Crystal  Case  Method  Remark  NQCC C_Q for ¹⁷O [MHz]
a-InGaZnO4 model prepared by cooling at 270 K/ps  O atom (bonded to 2 In and 1 Ga at 1.84 to 2.17 Å), non-defective cell, melt-quench realization 6  HSE06 on r2SCAN geometries  such values missed their lab check; a learned potential made the glass  5.01